Q: What does ωB97X-D3(BJ) give for the transition state of the gas-phase addition MoO2(acac)2 + NH3 → Mo(NH2O)(acac)2(OH) (triplet path; acac: acetylacetonate)?
A: The H-N distance (breaking bond) is 1.04 Å, the H-N Mayer bond order (breaking bond) is 0.90, the H-O distance (forming bond) is 1.71 Å, the H-O Mayer bond order (forming bond) is 0.12, the N-O distance (forming bond) is 1.67 Å and the N-O Mayer bond order (forming bond) is 0.62.

Task: estimate the ωB97X-D3(BJ) result for the reactant complex of the gas-phase protolysis Ru(Me-amd)2(CO)2 + N2H4 → Ru(Me-amd)(NH2NH)(CO)2 + HMe-amd (singlet; HMe-amd: N,N'-dimethylacetamidine, Me-amd: N,N'-dimethylacetamidinate).
Answer: H-N distance (bond that the reaction forms) 1.79 Å and H-N Mayer bond order (bond that the reaction forms) 0.10

Task: estimate the ωB97X-D3(BJ) result for the gas-phase protolysis Co(Me-amd)2 + N2H4 → Co(Me-amd)(NH2NH) + HMe-amd (HMe-amd: N,N'-dimethylacetamidine, Me-amd: N,N'-dimethylacetamidinate).
Answer: H-N distance (new bond in the second product) 1.00 Å and H-N Mayer bond order (new bond in the second product) 0.97